At the HSE06 (partly with r2SCAN force constants) + T-matrix and Boltzmann transport level, substitutional Zn on the C site in 4H-SiC (polytype 4H, C h-site, defect charge +1, spin 2S = 3, no carrier-phonon scattering, N_def = 1×10²⁰ cm⁻³, orientational average) (remark: the same calculation in r2SCAN missed its lab check on dopants that give free carriers; the defect's scattering is probably a little low; leaves out scattering by the defect's spin or reorientation; from a small supercell, whose images affect the defect strongly) shows a k_L (T = 300 K, boundary scattering length 20 nm) of 24.7 W/(m·K), a k_L (T = 300 K, boundary scattering length 100 nm) of 51.5 W/(m·K) and a k_L (T = 300 K, boundary scattering length 1000 nm) of 85.8 W/(m·K).